compound  space group  theory  remark  energy of mixing ΔE_mix (reference states: HfPtZn and HfPtHg, both in space group Cmcm) [meV atom⁻¹]
Hf2Pt2ZnHg  P-1  r2SCAN  doubtful: the cell and its end members may not have kept one structure  -11.80
Hf4Pt4Zn3Hg  P-1, No. 2  MACE-MPA-0 (machine-learned potential)  doubtful: the cell and its end members may not have kept one structure  8.363